Simulation summary

Ba2PtCuSb2 (P-6m2) / MN12-SX / electronic density of states near the Fermi level (within about 0.2 eV) 0.286 states/eV per atom
oxygen (O) (P42/mnm), external pressure of 8 GPa / sX-LDA (remark: doubtful: the result may have an error that comes from the set-up or the analysis) / median optical transition energy E_med 19.58 eV
ScMnH5 (C2/c) / DFT-PBEsol / lowest Γ-point phonon frequency excluding acoustic modes (imaginary reported as negative) -295.0 cm-1
TlPbI2Br (Pmmm), at 1.5 GPa / DFT-r2SCAN / unit-cell edge length a 4.223 Å / length of lattice vector b 5.646 Å / cell length c 8.385 Å / volumetric mass density 6.190 g cm⁻³ / mean nearest-neighbour distance 3.199 Å / shortest Br–X distance (X in the first shell) 2.823 Å
Cu3SbS4 (P-43m) / DFT-r2SCAN / electronic density of states near the Fermi level (within about 0.2 eV) 0.170 states/eV per atom
LaIrPd (Imma) / HISS+SOC / computed band gap E_g 0.00 eV
U2Pd2Sn (P4/mbm) / DFT-PBEsol / enthalpy of formation -0.14 eV per atom
ordered Sr0.5Ca0.5Te2 (P4/nbm) / DFT-PBEsol / lowest Γ-point phonon frequency excluding acoustic modes (imaginary reported as negative) 24.81 cm-1